First-principles data

| Crystal | Theory | Remark | Result |
|---|---|---|---|
| W (110) on a BaF2 (110) substrate | r2SCAN+rVV10 | this method failed a lab check: a work of adhesion's change between two substrates | reversible work per unit area to separate the interface into two free surfaces 0.610 J/m^2; Wad (capped at 2γ_metal) 0.611 J/m^2; equilibrium wetting angle θeq 148 ° |
| tetragonal TiAl (001)/cubic TiC (100) stack | r2SCAN+rVV10 | - | work per unit area to separate the interface into two free surfaces 4.10 J/m^2; shortest interatomic distance across the interface 2.11 angstrom; work function of TiAl minus that of TiC 0.0146 eV |
| bcc Li (100)/tetragonal MnGa (001) stack | r2SCAN+rVV10 | - | work per unit area to separate the interface into two free surfaces 2.38 J/m^2; shortest interatomic distance across the interface 2.66 angstrom; work function of Li minus that of MnGa -1.75 eV |
| orthorhombic Sn2S3 (001)/tetragonal SnO2 (110) stack | r2SCAN+rVV10 | - | work per unit area to separate the interface into two free surfaces 0.468 J/m^2; shortest interatomic distance across the interface 2.18 angstrom; interfacial dipole -0.822 eV |
| spinel MgSc2S4 (100)/cubic LaN (100) stack | r2SCAN+rVV10 | - | work per unit area to separate the interface into two free surfaces 0.898 J/m^2; shortest interatomic distance across the interface 1.94 angstrom; interfacial dipole 2.19 eV |
| orthorhombic CaH2 (100)/tetragonal CuInSe2 (110) stack | r2SCAN+rVV10 | - | work per unit area to separate the interface into two free surfaces 0.834 J/m^2; shortest interatomic distance across the interface 1.60 angstrom; interfacial dipole -0.866 eV |
| Ni (001) on a Hf-terminated SrHfO3 (101) substrate | r2SCAN+rVV10 | this method failed a lab check: a work of adhesion's change between two substrates | reversible work per unit area to separate the interface into two free surfaces 2.12 J/m^2; Wad (capped at 2γ_metal) 2.12 J/m^2; equilibrium wetting angle θeq 106 ° |
| tetragonal La2O2Te (101)/tetragonal LaOF (101) stack | r2SCAN+rVV10 | - | work per unit area to separate the interface into two free surfaces 0.690 J/m^2; shortest interatomic distance across the interface 2.40 angstrom; interfacial dipole -0.621 eV |